Calculated properties

Pca2_1 Hf0.5Zr0.5O2 (101) slab in vacuum (8 cation layers), polarization along the c axis, alternating Hf/Zr layers, coverage of 1 HCl per 37 Å² on each surface; r2SCAN+rVV10 (remark: not checked against measurements; it may have no barrier to the lower form; only metastable); effective coordination number (ECoN) of cation layer 7 from the positive polar face: 6.1; effective coordination number (ECoN) of cation layer 8 from the positive polar face: 5.5
Pca2_1 ZrO2 (011) slab in vacuum (10 cation layers), polar c axis, bare surfaces; r2SCAN+rVV10 (remark: not checked against measurements; it may have no barrier to the lower form; only metastable); effective coordination number (ECoN) of cation layer 7 from the positive polar face: 6.3; effective coordination number (ECoN) of cation layer 8 from the positive polar face: 6.6; effective coordination number (ECoN) of cation layer 9 from the positive polar face: 6.1; effective coordination number (ECoN) of cation layer 10 from the positive polar face: 5.3